DFT results

monoclinic HfO2 in P21/c, Mo on Hf's site, net spin 1 μB at charge +1 and 2 μB at charge 0 by HISS (remark: the host also self-traps holes; from an extrapolated curve; such barriers missed their lab check, and real ones can be far lower) -> classical barrier for hole capture at charge state 0 (configuration-coordinate diagram) 0.95 eV